According to HSE06, on the structure from r²SCAN+rVV10, of the electrons alone, at long wavelengths, rhombohedral NaAlS₂ (space group R3̄m) has a n (HSE06) of 2.184 and a HSE06-calculated refractive-index anisotropy Δn of 0.222.